Simulation summary

According to r²SCAN+D4, the (1 1 0) surface of Li2SiO3 in Cmc21, orthorhombic (4.6 Å slab) has a conduction band minimum below the vacuum level of 2.1 eV.
According to DFT (r2SCAN), the (11-20) surface of B2NP in R3m, rhombohedral (8.7 Å slab) has a conduction band minimum below the vacuum level of 4.5 eV.
At the PW91+U level, a (111)-oriented film of Li2Te (approximately 11 Å thick, with Cu on the outermost Li sites) shows a conduction band minimum below the vacuum level of 3.8 eV.
According to DFT (PBE), the (11-20) surface of In4GaAs2Sb3 in R3m (9.0 Å film) has a conduction band minimum below the vacuum level of 4.0 eV.
According to PBE0@PBE, a two-dimensional (2D) nanosheet of CdCl2 in R-3m, rhombohedral (2 monolayers) has a conduction band minimum below the vacuum level of 3.5 eV.
At the DFT (PBE) level, the (1 0 0) surface of In2GaAs3 in I-4m2, tetragonal (4.2 Å slab) shows a conduction band minimum below the vacuum level of 3.9 eV.
According to rev-vdW-DF2, a two-dimensional (2D) nanosheet of Sn2GeSe6 in C2/m, monoclinic (1-layer) has a conduction band minimum below the vacuum level of 5.7 eV.
At the DFT (PBEsol) level, the (11-20) surface of AlInCO in P3m1 (8.7 Å film) shows a conduction band minimum below the vacuum level of 4.7 eV.
At the r²SCAN+D3(BJ) level, a two-dimensional (2D) nanosheet of WMoS3Se in Cm, monoclinic (1-layer) (remark: doubtful) shows a conduction band minimum below the vacuum level of 4.3 eV.
At the r²SCAN+D3(BJ) level, the (010) surface of AlNbO4 in Pbcn (5.6 Å film) shows a conduction band minimum below the vacuum level of 3.4 eV.
At the DFT (PBEsol) level, the (1 0 0) surface of Sr2TiSnO6 in I4/m, tetragonal (8.5 Å slab) shows a conduction band minimum below the vacuum level of 4.0 eV.
At the DFT (LDA) level, the (0001) surface of ilmenite ZnSnO3 (19.1 Å slab) shows a conduction band minimum below the vacuum level of 5.8 eV.